DFT results

bare TiN(100), reaction Ru(cymene)(chd) → Ru(chd)* + cymene* (Ru(cymene)(chd) = (1,3-cyclohexadiene)(p-cymene)ruthenium) at a full inhibitor layer of acetic acid (bound by AcOH → C2H3O2* + ½ H2; 5.6 per nm²), 1.78 nm² cell, gas at 10 Pa; transition-state theory on r²SCAN+rVV10 (remark: not checked against measurements; a surface atom is drawn up, over an unknown barrier; from a constrained structure, not a true saddle; its electronic state is in doubt; the final products' energy is unknown; the inhibitors move aside, over an unknown barrier; with estimated vibrations); log10 of the site-normalized net reaction rate in s⁻¹ at 150 °C, with competing channels neglected: -68.0; log10 of the site-normalized net reaction rate in s⁻¹ at 250 °C, with competing channels neglected: -55.5; log10 of the site-normalized net reaction rate in s⁻¹ at 350 °C, with competing channels neglected: -46.9
amorphous Al2O3 film surface with an areal OH density of 7.2/nm², reaction O-H* + GaCl3 → O-GaCl2* + HCl at a full inhibitor layer of aniline (bound by aniline + OH* → C6H6N* + H2O; 4.5 per nm²), less one molecule per cell,, 1.11 nm² cell, gas at 10 Pa; transition-state theory on optB88-vdW//r²SCAN+rVV10 (remark: not checked against measurements; one patch of a glass that a learned potential made; the slab has a lower form; with estimated vibrations); log10 of the site-normalized net reaction rate in s⁻¹ at 150 °C, with competing channels neglected: 1.6; log10 of the site-normalized net reaction rate in s⁻¹ at 250 °C, with competing channels neglected: 1.8; log10 of the site-normalized net reaction rate in s⁻¹ at 350 °C, with competing channels neglected: 1.3
amorphous SiO2 film surface with an areal OH density of 4.1/nm², reaction O-H* + ZrCp(NMe2)3 → O-Zr(C5H5)(NMe2)2* + HNMe2 (ZrCp(NMe2)3 = (cyclopentadienyl)tris(dimethylamido)zirconium) at a full inhibitor layer of (dimethylamino)trimethylsilane (bound by SiMe3(NMe2) + H* → SiC3H9* + C2H7N; 2.8 per nm²), less one molecule per cell,, 1.45 nm² cell, gas at 10 Pa; transition-state theory on ωB97M-V//r²SCAN+rVV10 (remark: not checked against measurements; an unconfirmed saddle; one patch of a glass that a learned potential made; the separated products may be too high; the slab has a lower form; with estimated vibrations); log10 of the site-normalized net reaction rate in s⁻¹ at 150 °C, with competing channels neglected: 4.0; log10 of the site-normalized net reaction rate in s⁻¹ at 250 °C, with competing channels neglected: 2.9; log10 of the site-normalized net reaction rate in s⁻¹ at 350 °C, with competing channels neglected: 1.9
bare Mo(110) surface, reaction C3H10NSi* → CH3* + C2H7NSi* at a full inhibitor layer of hexamethyldisilazane (bound by SiMe3(NHSiMe3) → SiC3H10N* + SiC3H9*; 1.3 per nm²), 1.54 nm² cell; transition-state theory on optB88-vdW//r²SCAN+rVV10 (remark: r2SCAN+rVV10 missed its lab check on layers' densities and losses; faster ways of decomposing weren't searched; the product can fall back, so it assumes a further step that takes 1 s; the products may lie far above their lowest places; with estimated vibrations); log10 of the site-normalized net reaction rate in s⁻¹ at 150 °C, with competing channels neglected: 0.9; log10 of the site-normalized net reaction rate in s⁻¹ at 250 °C, with competing channels neglected: 2.5; log10 of the site-normalized net reaction rate in s⁻¹ at 350 °C, with competing channels neglected: 2.1; log10 of the site-normalized net reaction rate in s⁻¹ at 450 °C, with competing channels neglected: 1.6
bare W(110), reaction CH3SO3* → CH3* + SO2* + O* at a full inhibitor layer of methanesulfonic acid (bound by MeSO3H → CH3SO3* + ½ H2; 6.1 per nm²), 1.48 nm² cell; transition-state theory on r²SCAN+rVV10 (remark: this method missed its lab check on layers' densities and losses; faster ways of decomposing weren't searched; other bonds change too; the product can fall back, so it assumes a further step that takes 1 s; the products may lie far above their lowest places; with estimated vibrations); log10 of the site-normalized net reaction rate in s⁻¹ at 150 °C, with competing channels neglected: -11.1; log10 of the site-normalized net reaction rate in s⁻¹ at 250 °C, with competing channels neglected: -8.9; log10 of the site-normalized net reaction rate in s⁻¹ at 350 °C, with competing channels neglected: -7.4; log10 of the site-normalized net reaction rate in s⁻¹ at 450 °C, with competing channels neglected: -6.3
1 ML H(fcc)/Ru(0001), reaction Hf(MeCp)2Me(OMe) → Hf(MeCp)2(OMe)* + Me* (Hf(MeCp)2Me(OMe) = methoxo(methyl)bis(methylcyclopentadienyl)hafnium), 1.01 nm² cell, gas at 10 Pa; transition-state theory on optB88-vdW//r²SCAN+rVV10 (remark: r2SCAN+rVV10 missed its lab check on sticking probabilities; another reaction may be faster; crowded by its periodic images; from a constrained structure, not a true saddle; the product can fall back, so it assumes a further step that takes 1 s; with estimated vibrations); log10 of the site-normalized net reaction rate in s⁻¹ at 150 °C, with competing channels neglected: -11.9; log10 of the site-normalized net reaction rate in s⁻¹ at 250 °C, with competing channels neglected: -12.6; log10 of the site-normalized net reaction rate in s⁻¹ at 350 °C, with competing channels neglected: -13.1; log10 of the site-normalized net reaction rate in s⁻¹ at 450 °C, with competing channels neglected: -13.5
bare Cu(111), reaction HfCp(NMe2)3 → C11H22HfN3* + H* (by C-H scission; HfCp(NMe2)3 = (cyclopentadienyl)tris(dimethylamido)hafnium) at a full inhibitor layer of octylphosphonic acid (bound by OctPO3H2 → PC8H18O3* + ½ H2; 5.4 per nm²), 1.48 nm² cell, gas at 10 Pa; transition-state theory on rev-vdW-DF2//r²SCAN+rVV10 (remark: not checked against measurements; a surface atom is drawn up, over an unknown barrier; from a constrained structure, not a true saddle; its electronic state is in doubt; the final products' energy is unknown; with estimated vibrations); log10 of the site-normalized net reaction rate in s⁻¹ at 150 °C, with competing channels neglected: -48.6; log10 of the site-normalized net reaction rate in s⁻¹ at 250 °C, with competing channels neglected: -39.8; log10 of the site-normalized net reaction rate in s⁻¹ at 350 °C, with competing channels neglected: -33.8
amorphous HfO2 with 6.7 OH per nm², reaction O-H* + HfCp(OMe)3 → O-Hf(OMe)3* + CpH (HfCp(OMe)3 = (cyclopentadienyl)trimethoxohafnium) at a full inhibitor layer of aniline (bound by aniline + OH* → C6H6N* + H2O; 4.2 per nm²), less one molecule per cell,, 1.19 nm² cell, gas at 10 Pa; transition-state theory on HSE06-D3(BJ)//r²SCAN+rVV10 (remark: not checked against measurements; a higher saddle may lie on the way; one patch of a glass that a learned potential made; the top may be a constrained point on the way into the layer; with estimated vibrations); log10 of the site-normalized net reaction rate in s⁻¹ at 150 °C, with competing channels neglected: -8.2; log10 of the site-normalized net reaction rate in s⁻¹ at 250 °C, with competing channels neglected: -8.4; log10 of the site-normalized net reaction rate in s⁻¹ at 350 °C, with competing channels neglected: -8.5